Task: estimate the r²SCAN+rVV10 result for the reaction APTES → C9H22NO3Si* + H* (by N-H scission; APTES = (3-aminopropyl)triethoxysilane) on amorphous HfO2 with 6.7 OH per nm² (1.19 nm² cell) (remark: not checked against measurements; one patch of a glass that a learned potential made).
Answer: reaction energy (from the separated reactants to the adsorbed products, with the surface annealed) -1.12 eV

Task: estimate the HSE06 on r²SCAN geometries result for In2O3 (Ia-3) doped with gallium to 9.5×10²⁰ cm⁻³ (3.12% of the indium sites) (periodic array of neutral dopants, site beside 6 O, at the undoped r2SCAN lattice, site symmetry -3, no spin-orbit coupling) (remark: not checked against measurements; another form is close in energy, and other methods may prefer it).
Answer: dopant scattering potential for electrons (rms matrix element times cell volume, between states 0.62 Å⁻¹ apart and 1.21 eV from the band edge) 3 eV Å³

Q: What does HSE06 + Boltzmann transport with a constant mean free path give for BiReO4 (Cmcm) (r2SCAN structure, axes a < c < b) (remark: not checked against measurements)?
A: The transverse orbital magnetoresistance Δρ/ρ (averaged over three axes, with field times mean free path at 100 T nm) is 0.68 %, the transverse orbital magnetoresistance Δρ/ρ (averaged over three axes, with field times mean free path at 1000 T nm) is 26 %, the longitudinal orbital magnetoresistance Δρ/ρ (averaged over three axes, with field times mean free path at 100 T nm) is 0.66 % and the longitudinal orbital magnetoresistance Δρ/ρ (averaged over three axes, with field times mean free path at 1000 T nm) is 11 %.

Task: estimate the PW6B95-D3(BJ)//ωB97X-D3(BJ) result for the gas-phase ligand exchange MoI4 + SiH2Cl2 → MoClI3 + SiH2ClI (remark: not checked against measurements).
Answer: activation enthalpy at 298 K (from separated reactants, triplet path) 72.7 kJ/mol

Q: What does HSE06 ΔSCF on r²SCAN+rVV10 geometries give for a C atom (bonded to O and 2 C; one of 4 alike) of gaseous bis(acetylacetonato)nickel (Ni(acac)2) (isolated molecule) (remark: its lab check passed, but lacked some of these elements)?
A: The core-level C 1s binding energy (from the vacuum level, calibrated to one measured line) is 292.26 eV and the core-level C 1s binding-energy shift (relative to C bonded to 4 H in gaseous CH4) is 1.42 eV.

Task: estimate the DFT-r2SCAN result for Li2Rh3B2 (Pbam) (r2SCAN structure, axes c < a < b).
Answer: product ρλ of resistivity and mean free path (constant mean free path, along a) 23.8 ×10⁻¹⁶ Ω m², product ρλ of resistivity and mean free path (constant mean free path, along b) 27.2 ×10⁻¹⁶ Ω m², product ρλ of resistivity and mean free path (constant mean free path, along c) 18.1 ×10⁻¹⁶ Ω m² and product ρλ of resistivity and mean free path (constant mean free path, from the conductivity's mean over directions) 22.4 ×10⁻¹⁶ Ω m²

Q: What does ωB97M-V//r²SCAN+rVV10 give for the reaction [C2H3O2]* + RuCpEt(CO)2 → [C2H3O2]Ru(C5H5)Et(CO)* + CO (RuCpEt(CO)2 = dicarbonyl(cyclopentadienyl)(ethyl)ruthenium) at a full inhibitor layer of acetic acid (bound by AcOH + NH2* → C2H3O2* + NH3; 4.3 per nm²) on amorphous Si3N4 with 4.3 NH2 and 4.3 NH per nm² (1.16 nm² cell) (remark: not checked against measurements; its edge-sharing tetrahedra may be unusually reactive; one patch of a glass that a learned potential made; the separated products may be too high; the slab has a lower form)?
A: The reaction energy (from the separated reactants to the separated products) is 0.89 eV.

Q: What does DFT-r2SCAN give for Al-terminated θ-CuAl2(001) with 8.3 O atoms per nm², deposited at random and annealed (mean of 2 samples, 144 Å² surface cell)?
A: The mean Al-O bond length between added atoms and the substrate is 1.81 Å.

Task: estimate the RPBE ΔSCF on r²SCAN+rVV10 geometries result for a surface Ti atom (bonded to H and 8 Si; level with the adsorbate-free surface's top heavy atom) beside intact adsorbed trisilylamine on clean C54-TiSi2(001) slab (coverage 0.64 per nm²) (remark: its lab check passed, but had no case like this; the thin slab distorts; the surface is metastable, as it has a lower form; its calibration, in a metal, may not carry over; at best metastable, as a reacted form is lower; a bond of the surface opens).
Answer: core-level Ti 2p3/2 binding energy (from the Fermi level, calibrated to one measured line) 453.69 eV

Task: estimate the DFT-r2SCAN result for polar orthorhombic (Pca21) HfO2 with Gd on 6.25% of the cation sites and compensating vacancies on 1.56% of the O sites ((001) film at 0% biaxial strain, one quasi-random Hf30Gd2O63 cell) (remark: not checked against measurements).
Answer: lattice constant a 5.267 Å, lattice constant b 5.049 Å and lattice constant c 5.092 Å

Q: What does HISS give for V_O + 2 H near the a-Al2O3/a-In3GaZn2O8 interface (2.6 Å into the amorphous In3GaZn2O8 from interface 1) (remark: one site in one model; a metastable level in HSE06; the passivant doesn't stay bonded at the defect; includes a wider rearrangement of the stack; the same calculation in HSE06 missed its lab check)?
A: The transition level above valence band of amorphous In3GaZn2O8 (+3/+2) is 2.15 eV.

Task: estimate the optB88-vdW//rev-vdW-DF2 result for CH4* dissociation to CH3* + H* on the NiSi(111) surface exposing both Ni and Si (remark: not checked against measurements).
Answer: reaction energy (each species adsorbed separately) -0.90 eV

Q: What does scalar-relativistic r²SCAN give for an isolated pair of neutral Ne and Fe atoms (lowest electronic state found)?
A: The energy of the next electron configuration found above the lowest (0.25 Å apart) is 0.21 eV, the energy of the next electron configuration found above the lowest (0.3 Å apart) is 0.87 eV, the energy of the next electron configuration found above the lowest (0.6 Å apart) is 0.42 eV, the energy of the next electron configuration found above the lowest (0.7 Å apart) is 0.26 eV, the energy of the next electron configuration found above the lowest (0.8 Å apart) is 0.78 eV and the energy of the next electron configuration found above the lowest (1 Å apart) is 0.99 eV.

Task: estimate the r²SCAN+rVV10 result for Ga0.75Sc0.25N:B (16.7 cat%), layered hexagonal structure with the layers fixed flat (stress-free, one quasi-random Ga28Sc12B8N48 cell).
Answer: mean Bader charge of Ga 1.66 e, mean Bader charge of B 2.24 e, mean Bader charge of Sc 1.90 e and mean Bader charge of N -1.82 e

Q: What does DFT (LDA) give for anatase TiO2 with 3 Te for Ti in 8 formula units (one quasi-random cell, stress-free, space group P1, the ideal anatase cell's axes a ≤ b, single domain at 0 K and fixed strain) (remark: the same calculation in r2SCAN+rVV10 missed its lab check; the anatase cell is partly reconstructed; the cell is polar, so this may be a frozen ferroelectric's response)?
A: The lowest principal static permittivity is 20.8, the middle principal static permittivity is 27.9 and the highest principal static permittivity is 44.6.

Task: estimate the ωB97X-D3(BJ) result for gaseous Mg(NMe2)⁺ (triplet, cation of: (dimethylamido)magnesium) (remark: a ground state's spin is unsure).
Answer: zero-point energy 2.177 eV

Q: What does HSE06 on r²SCAN+rVV10 geometries give for an anatase TiO2 supercell of 24 formula units with 2 Ti replaced by Y and 1 O vacancy (lowest arrangement found, stress-free) (remark: the same calculation in r2SCAN+rVV10 missed its lab check; the rutile cell can't hold a distortion that may lower it; these methods wrongly put other TiO2 phases below rutile)?
A: The energy relative to the rutile phase is -92.7 meV per formula unit.

Q: What does B2GP-PLYP-D3(BJ)//ωB97X-D3(BJ) give for the gas-phase dissociative electron attachment e⁻ + RuBr4 → RuBr3 + Br⁻ (remark: not checked against measurements)?
A: The thermochemical threshold energy at 0 K is -0.80 eV.

Task: estimate the B2GP-PLYP-D3(BJ)//ωB97X-D3(BJ) result for gaseous Sn(vinyl) (name: vinyltin) (remark: not checked against measurements).
Answer: vertical ionization energy 6.71 eV, adiabatic ionization energy 6.68 eV, vertical electron affinity 0.93 eV, adiabatic electron affinity 0.98 eV and anion vertical detachment energy 1.00 eV

Task: estimate the DFT-r2SCAN result for a Si dangling bond (backed by two O and one Ge) with added H near the interface of SiO2 on Ge(001) (1.1 Å into the amorphous SiO2 from interface 2) (remark: one site in one model; a lower structure may be missing; the same calculation in HSE06 missed its lab check).
Answer: passivation reaction energy (negative if exothermic) exchanging atoms with H2 molecules (Fermi level at mid-gap of Ge) -0.57 eV

Task: estimate the r²SCAN on r²SCAN+rVV10 geometries result for a C atom (bonded to 2 H, C and S) of intact adsorbed EtSH on pristine am-InGaZnO4 surface (coverage 0.86 per nm²) (remark: one small patch, and a learned potential made the glass; at best metastable, as a reacted form is lower).
Answer: Bader charge of C (ground state) -0.13 e, Bader charge of C (with the core hole, counting its charge) -1.06 e and adsorbate's gain of Bader electrons with the core hole (which overstates the charge transfer) 0.16

Q: What does HSE06 (relaxed in HSE06) give for Cl on O's site in amorphous In-Zn oxide (In:Zn = 1:5) (at an O site originally bonded to Zn at 1.96 Å, Zn at 1.99 Å, Zn at 2.01 Å, Zn at 2.09 Å, Fermi level at the conduction band minimum, against ½Cl2 and ½O2) (remark: a learned potential made the glass; not checked against measurements; one site in one model; the ion has left its site, so it's more like an interstitial near a neutral vacancy; includes a lasting rearrangement of the glass)?
A: The formation energy (charge -1) is 3.57 eV.

Q: What does harmonic transition-state theory on r²SCAN+rVV10//rev-vdW-DF2 give for dissociation of adsorbed WOCl into WCl* and O* on Si-terminated t-WSi2(112) (tetragonal) (remark: the same calculation in rev-vdW-DF2 missed its lab check on barriers; the surface itself rearranges; a much lower path may exist)?
A: The log10 of the backward rate constant in s⁻¹ (300 °C, per site at unit coverages) is 0.3.

Q: What does PBEsol on HSE06 geometries give for the (H_i–H_i) defect complex in α-quartz SiO2 (charge -1, spin 1/2, about C2 symmetry) (remark: this charge is never the stable one)?
A: The net spin on all the H atoms is 0.76 electrons, the net spin on all the O atoms is 0.17 electrons and the net spin on all the Si atoms is 0.07 electrons.

Task: estimate the transition-state theory on r²SCAN+rVV10 (no better than guessing on published processes) result for the initial uptake of bis(tert-butylimido)bis(dimethylamido)molybdenum with no inhibitor on bare TiN(100) versus amorphous SiO2 with 4.1 OH per nm² (precursor at 10 Pa) (remark: this method missed its lab check on sticking probabilities; first steps on ideal surfaces, not a film's selectivity; one patch of a glass that a learned potential made; the slab has a lower form; this approach missed its lab check on selectivity; uptake on SiO2 may be too high; uptake on TiN(100) may be too high).
Answer: log10 of the uptake rate on TiN(100) over that on SiO2 (150 °C) 0.0, log10 of the uptake rate on TiN(100) over that on SiO2 (250 °C) 0.0 and log10 of the uptake rate on TiN(100) over that on SiO2 (350 °C) 0.0

Task: estimate the r²SCAN+rVV10//rev-vdW-DF2 result for the reaction Al(N(CH3)2)2(EtCp)* → Al(N(CH3)2)2* + (EtCp)* on Al/Ni-terminated NiAl(110) (remark: this method puts whole depositions too far uphill).
Answer: reaction energy (each species adsorbed separately) -0.21 eV

Q: What does r²SCAN molecular dynamics give for one impact of a neutral 5 eV Cl atom on monolayer of MoS2 (incident along the normal, on a line that passes 1.44 Å from S at the top and 1.89 Å from S at the top, slab at 0 K, depths below the host's highest atom, negative above it) (remark: one trajectory, not a mean)?
A: The depth of the projectile (at 89.7 fs) is -1.70 Å, the depth of the projectile (at 108.2 fs) is -2.33 Å, the depth of the projectile (at 127.2 fs) is -2.94 Å and the depth of the projectile (at 147.3 fs) is -3.56 Å.

Task: estimate the DFT-r2SCAN result for Be-doped wurtzite ZnO with Be on 25% of cation sites ((0001) film at +3% biaxial strain, one quasi-random Zn36Be12O48 cell, single domain) (remark: not checked against measurements).
Answer: piezoelectric constant e33 1.69 C/m², piezoelectric constant e31 -0.30 C/m², piezoelectric constant e15 -0.21 C/m² and piezoelectric constant e31,f of a clamped film -1.19 C/m²

Task: estimate the DFT-r2SCAN result for a Ta atom (bonded to 6 N at 2.15 to 2.27 Å and 1 Ta at 2.85 Å; 4.3 Å into the electrode from the electrode's outer plane) in a stack of TaN(001)/amorphous HfO2/TaN(001) (remark: one small model of the interface).
Answer: Bader charge of Ta (ground state) 1.88 e

Q: What does transition-state theory on optB88-vdW//r²SCAN+rVV10 give for HfCl4 adsorbed on amorphous Ta2O5 with 4.7 OH per nm² (1.27 nm² cell, gas at 10 Pa) (remark: not checked against measurements; one patch of a glass that a learned potential made; the slab has a lower form)?
A: The log10 of the equilibrium fractional coverage by the intact molecule, ignoring reactions (250 °C) is 0.0.

Task: estimate the G₀W₀@r²SCAN + r²SCAN relaxation energies result for Mo_i in rutile SnO2 (P42/mnm) (remark: a lower state may be missing; less sure for a partly filled d or f shell; an unsure finite-size correction; the host's gap may be too narrow; the guest may have taken a host atom's site; not converged with the cell's size; not checked against measurements).
Answer: transition level above valence band (+6/+5) 0.38 eV

Task: estimate the B3LYP-D4/C-PCM with no outer waters result for aqueous [Si(C4H3O6)(OH)3]²⁻ (trigonal bipyramidal, singlet, ligand bound by 1 alcohol O and 1 carboxyl O, protonated at alcohol O; ligand, in any protonation state: L-tartrate).
Answer: highest harmonic wavenumber 3835 cm-1